Simulation summary

gas-phase reaction [GaMe2(OtBu)]2 → 2 GaMe2(OtBu) by a collision-limit estimate on ωB97M-V//PBE0-D3(BJ) (remark: not checked against measurements) -> log10 of an upper bound on the high-pressure rate constant in s⁻¹ (200 °C) -0.9, log10 of an upper bound on the high-pressure rate constant in s⁻¹ (300 °C) 2.9, log10 of an upper bound on the high-pressure rate constant in s⁻¹ (400 °C) 5.5
monoclinic HfO2 (space group P21/c), S on O's site, on the O site with 3 Hf neighbours at a mean 2.08 Å, net spin 1 μB at charge +1 and 0 μB at charge 0 by r²SCAN (remark: it has rearranged away from the named sites; one charge is never the lowest (negative U); such barriers missed their lab check, and real ones can be far lower) -> classical capture barrier from the configuration-coordinate curves (electron capture at charge +1) 1.03 eV, Marcus capture barrier (electron capture at charge +1) 1.69 eV
gaseous Ru(CO)(CNMe), name: carbonyl(methyl isocyanide)ruthenium by ωB97M-V without VV10//ωB97X-D3(BJ) (remark: a ground state's spin is unsure) -> dipole moment 3.66 D
splitting of Nb(CH3)3Cl2* into Nb(CH3)2Cl2* and CH3* on the NbSi2(10-12) surface with silicon as the outermost layer by rev-vdW-DF2 -> Nb-C distance in the transition state (breaking bond) 3.10 Å, magnitude of the transition state's imaginary frequency (rigid slab) 154 cm-1, net Bader charge on the adsorbate in the transition state -1.21 e, zero-point correction to the forward barrier -0.03 eV
orthorhombic titanium disilicide (space group Cmcm, No. 63), randomly placed Si atoms on Ti sites, Ti-site fraction 9%, overall site fraction 3.0/100, no phonons, direction-averaged by LDA + Kubo-Greenwood on PBEsol geometries (remark: not checked against measurements; many defects may have changed form on relaxing) -> residual resistivity 92.1 μΩ cm, residual resistivity per defect concentration 30 μΩ cm per % of sites
intermediate minimum on the potential energy surface for the gas-phase ligand exchange HfF4 + AlH3 → HfHF3 + AlH2F, spin multiplicity 1, containing both the breaking and the forming bonds by ωB97X-D3(BJ) -> Hf-F distance (bond that the reaction breaks) 2.09 Å, Hf-F Mayer bond order (bond that the reaction breaks) 0.50, Al-H distance (bond that the reaction breaks) 1.69 Å, Al-H Mayer bond order (bond that the reaction breaks) 0.53, Hf-H distance (bond that the reaction forms) 2.07 Å, Hf-H Mayer bond order (bond that the reaction forms) 0.41
trisilylamine adsorbed on bare CoSi2(111), ending in a Si-Co-Si trilayer, coverage 0.91 per nm², reacted: split into Si3NH7 (on Co and Si), H (on Co) and H (on Co and Si), 2 Si-H bonds opened by rev-vdW-DF2 (remark: not checked against measurements; other products may be lower) -> reactive adsorption energy from the gas (negative if exothermic) -3.11 eV
the hcp Ru(0001) / 4 atomic planes of CsCl-type NiAl(110) / hcp Ru(0001) junction, listed from the bottom up, matched at 13:7:13 surface cells, strained by up to 1.5%, close-packed rows parallel by r²SCAN (remark: an idealized interface) -> interlayer spacing (between the lower Ru and the NiAl) 2.19 Å, shortest Ru-Al distance (between the lower Ru and the NiAl) 2.53 Å, shortest Ru-Ni distance (between the lower Ru and the NiAl) 2.56 Å
clean Mo(110), reaction [C6H5N]H* + Ru(EtCp)2 → [C6H5N]Ru(EtCp)* + EtCpH (Ru(EtCp)2 = bis(ethylcyclopentadienyl)ruthenium) at a full inhibitor layer of aniline (bound by aniline → C6H6N* + ½ H2; 2.6 per nm²), 10 Pa gas pressure, 1.54 nm² cell by transition-state theory on r²SCAN+rVV10 (remark: not checked against measurements; with estimated vibrations) -> log10 of the prefactor of the reaction from the adsorbed state in s⁻¹ (250 °C) 12.9, log10 of the rate constant of the reaction from the adsorbed state in s⁻¹ (250 °C) -19.7
clean Ru(0001), tetrakis(dimethylamido)titanium adsorbed, 10 Pa gas pressure, 1.01 nm² cell by transition-state theory on r²SCAN+rVV10 (remark: crowded by its periodic images) -> log10 of the equilibrium fractional coverage by the intact molecule, ignoring reactions (250 °C) 0.0
AlH2Cp adsorbed on Al/Ir-terminated IrAl(110) by optB88-vdW//rev-vdW-DF2 (remark: the same calculation in rev-vdW-DF2 missed its lab check on binding energies; a bond is so stretched that an adsorbate may be little more than its pieces) -> harmonic free energy of adsorption at 10 Pa (200 °C) -2.18 eV, harmonic free energy of adsorption at 10 Pa (300 °C) -1.87 eV, harmonic free energy of adsorption at 10 Pa (400 °C) -1.56 eV
underdense amorphous InGaZnO4 of density 4.75 g/cm³, Ga atom (with a share of the trapped electrons; neighbours O at 1.83, 1.93 and 2.04 Å; nearest metal In at 2.81 Å; 1.52 Å from the defect) at an O vacancy (charge 0; the missing O was bonded to 1 In and 2 Ga; nearest metals Ga at 1.5 Å, In at 1.9 Å, Ga at 2.7 Å, Zn at 3.2 Å and Zn at 3.3 Å) by HSE06 on r²SCAN geometries (remark: such values missed their lab check; a learned potential made the glass) -> quadrupole coupling C_Q of ⁷¹Ga 26.5 MHz, field-gradient asymmetry η 0.77